Calculated properties

Calculations on a (110) slab of NiPtFe4 (Pmmm, #47) (4.2 Å thick film) with r²SCAN (remark: doubtful) yield a surface energy γ of 2.02 J/m^2. With HSE06, we obtain for a (11-20) slab of CoFe7 (P-6m2, #187) (4.9 Å thick film) (remark: doubtful: it includes the strain energy of another functional's geometry) a surface energy γ of 3.53 J/m^2. Calculations on a (110) slab of FeAgCs2Cl6 (Fm-3m, #225) (10.7 Å thick film) with AM05 (remark: not the ground state; doubtful: it includes the strain energy of another functional's geometry) yield a surface energy γ of 0.19 J/m^2. Calculations on a (110) slab of V5Se4 (I4/m, #87) (6.5 Å thick film) with SevenNet-0 (machine-learned potential) yield a surface energy γ of 0.22 J/m^2. With PBEsol, we obtain for a (110) slab of AlZn4Ti5 (P4/mmm, #123) (5.9 Å thick film) a surface energy γ of 1.93 J/m^2. With BEEF-vdW, we obtain for the (101) surface of Rb2PoCl6 (I4/m) (11.9 Å film) (remark: doubtful: it includes the strain energy of another functional's geometry) a surface energy γ of 0.12 J/m^2. Calculations on the (100) surface of alpha-YSF (P4/nmm) (20.5 Å film) with PET-OMAD-S (machine-learned potential) yield a surface energy γ of 0.86 J/m^2. Calculations on a (110) slab of GaAg2PdF6 (P-1, #2) (12.9 Å thick film) with HSE06 (remark: doubtful: it includes the strain energy of another functional's geometry) yield a surface energy γ of 0.02 J/m^2.